Simulation summary

Formula & System & Functional & Remark & Lattice parameter a [Å] & b [Å] & Lattice constant c [Å] & V/Z [Å3] & Maximum absolute deviation of the lattice angles α, β, γ from 90° [degrees] \\
\hline
anatase TiO$_{2}$ co-doped with 1 Sr and 2 Ta on Ti sites per 8 formula units & minimum-energy configuration among those examined, symmetry P1, at zero applied stress, ideal anatase axes ordered a ≤ b & LDA & not checked against measurements & 3.737 & 3.775 & 10.495 & 36.99 & 1.6 \\